Computed values

crystal, theory, remark, "out-of-plane diffusion barrier across the sheet from the top side, from the landing site [eV]", "ΔE‡ for upward passage through the sheet, relative to the landing site on the lower face [eV]"
single Ga atom on suspended single-layer 1T-PtSe₂ with one V_Se in the top face, rev-vdW-DF2 on r2SCAN+rVV10 geometries, "not checked against measurements; may not be converged; from below, a trap on the path costs more to leave; leaving the opening costs more", 1.53, 0.48
single Ga atom on suspended single-layer 1T-HfSe₂ with one V_Se in the top face, rev-vdW-DF2 on r2SCAN+rVV10 geometries, not checked against measurements; assumes that the spin changes freely, 2.14, 2.04